1. (010) Ni2P3Ti4 surface (Amm2, No. 38), film thickness 10.7 Å: HSE06 density of states N(E) averaged over approximately E_F ± 0.2 eV 0.504 states/eV per atom
2. (100) ScSiZr surface (P4/nmm, No. 129), film thickness 8.0 Å: r²SCAN+rVV10 density of states N(E) averaged over approximately E_F ± 0.2 eV 0.944 states/eV per atom
3. PtSi, (101) film, about 8 Å thick, with Pd for the outermost Pt: BEEF-vdW density of states N(E) averaged over approximately E_F ± 0.2 eV 0.449 states/eV per atom
4. Ag3Cu (P4/mmm), (110) surface, 4.0 Å film: r²SCAN+SOC (remark: doubtful) density of states N(E) averaged over approximately E_F ± 0.2 eV 0.269 states/eV per atom
5. (110) Ag8ScZn2 surface (C2/m, No. 12), film thickness 7.9 Å: LDA density of states N(E) averaged over approximately E_F ± 0.2 eV 0.473 states/eV per atom
6. (110) Ag2LaY surface (Fm-3m, No. 225), film thickness 5.2 Å: SOGGA density of states N(E) averaged over approximately E_F ± 0.2 eV 1.457 states/eV per atom
7. Ag2Al (P21/m), (010) surface, 6.0 Å film: r²SCAN+SOC density of states N(E) averaged over approximately E_F ± 0.2 eV 0.285 states/eV per atom
8. (11-20) AgAu2CoIn surface (P3m1, No. 156), film thickness 8.7 Å: HISS density of states N(E) averaged over approximately E_F ± 0.2 eV 0.281 states/eV per atom, spin polarization ratio near the Fermi energy 3.08 %, largest atomic spin magnetic moment 1.995 μB
9. (10-10) B6HfSc2 surface (P6/mmm, No. 191), film thickness 4.7 Å: r²SCAN+SOC density of states N(E) averaged over approximately E_F ± 0.2 eV 0.368 states/eV per atom
10. AuNi2Zn (Pmmn, No. 59): HSE06 density of states N(E) averaged over approximately E_F ± 0.2 eV 0.354 states/eV per atom
11. (10-10) FePt5 surface (P-62m, No. 189), film thickness 12.4 Å: PBEsol density of states N(E) averaged over approximately E_F ± 0.2 eV 1.288 states/eV per atom, spin polarization ratio near the Fermi energy -0.17 %, largest atomic spin magnetic moment 3.269 μB
12. (100) BaPd2Sr2 surface (Cmc21, No. 36), film thickness 4.5 Å: PBEsol density of states N(E) averaged over approximately E_F ± 0.2 eV 0.711 states/eV per atom
13. (11-20) Co2Fe2Ni surface (R3m, No. 160), film thickness 6.2 Å: HSE12s density of states N(E) averaged over approximately E_F ± 0.2 eV 0.240 states/eV per atom, spin polarization ratio near the Fermi energy 18.53 %, largest atomic spin magnetic moment 3.529 μB
14. (110) FePt2W surface (P4/mmm, No. 123), film thickness 7.7 Å: HSE06 density of states N(E) averaged over approximately E_F ± 0.2 eV 0.460 states/eV per atom, spin polarization ratio near the Fermi energy -32.82 %, largest atomic spin magnetic moment 3.560 μB
15. (10-10) Ga3Ge2Y3Zn surface (P-62m, No. 189), film thickness 18.3 Å: WC density of states N(E) averaged over approximately E_F ± 0.2 eV 0.381 states/eV per atom
16. Al5Se8, (001) film, approximately 10 Å thick: TM density of states N(E) averaged over approximately E_F ± 0.2 eV 0.333 states/eV per atom
17. (010) CoCrP2 surface (P21/m, No. 11), film thickness 9.2 Å: PBEsol density of states N(E) averaged over approximately E_F ± 0.2 eV 0.807 states/eV per atom, spin polarization ratio near the Fermi energy 2.61 %, largest atomic spin magnetic moment 1.323 μB
18. (100) Co2La3N3Si2 surface (I4/mmm, No. 139), film thickness 7.5 Å: optPBE-vdW density of states N(E) averaged over approximately E_F ± 0.2 eV 0.384 states/eV per atom
19. (100) NiSi2Ti surface (P4/nmm, No. 129), film thickness 10.7 Å: PBEsol density of states N(E) averaged over approximately E_F ± 0.2 eV 0.762 states/eV per atom
20. IrRh3, (111) film, about 11 Å thick, with Pt for the outermost Ir: PBEsol density of states N(E) averaged over approximately E_F ± 0.2 eV 1.346 states/eV per atom
21. Au2In6Sn (P-3m1), (10-10) surface, 16.1 Å film: r2SCAN (remark: doubtful) density of states N(E) averaged over approximately E_F ± 0.2 eV 0.321 states/eV per atom
22. Ti4FeNi (Cmmm): HISS density of states N(E) averaged over approximately E_F ± 0.2 eV 0.540 states/eV per atom
23. Zr5Ti4Ir4 (I4/m), (110) surface, 7.5 Å film: r2SCAN density of states N(E) averaged over approximately E_F ± 0.2 eV 1.125 states/eV per atom
24. (100) CaIrRhSn2 surface (P4/nmm, No. 129), film thickness 8.8 Å: r2SCAN density of states N(E) averaged over approximately E_F ± 0.2 eV 0.470 states/eV per atom
25. (110) Ir5MgMo4 surface (P4/mmm, No. 123), film thickness 3.9 Å: PBEsol density of states N(E) averaged over approximately E_F ± 0.2 eV 0.961 states/eV per atom
26. (11-20) InSc2Se surface (R-3m, No. 166), film thickness 7.3 Å: r²SCAN+SOC density of states N(E) averaged over approximately E_F ± 0.2 eV 0.816 states/eV per atom
27. (100) Ga3MgPt surface (I4mm, No. 107), film thickness 5.7 Å: r2SCAN (remark: doubtful) density of states N(E) averaged over approximately E_F ± 0.2 eV 0.454 states/eV per atom
28. (11-20) C2MoSc surface (P63/mmc, No. 194), film thickness 6.2 Å: r2SCAN density of states N(E) averaged over approximately E_F ± 0.2 eV 0.538 states/eV per atom
29. Sc3RhCu2 (P-3m1), (10-10) surface, 3.9 Å film: HSE06 density of states N(E) averaged over approximately E_F ± 0.2 eV 0.601 states/eV per atom
30. (10-10) Al3RhSc3Si2 surface (P-62m, No. 189), film thickness 5.7 Å: vdW-DF-cx density of states N(E) averaged over approximately E_F ± 0.2 eV 0.530 states/eV per atom
31. GdPdSb (P63mc), (10-10) surface, 15.8 Å film: BEEF-vdW density of states N(E) averaged over approximately E_F ± 0.2 eV 0.441 states/eV per atom, spin polarization ratio near the Fermi energy -25.92 %, largest atomic spin magnetic moment 6.773 μB
32. Hf4RuZn3 (P4/mmm, No. 123): r2SCAN density of states N(E) averaged over approximately E_F ± 0.2 eV 0.319 states/eV per atom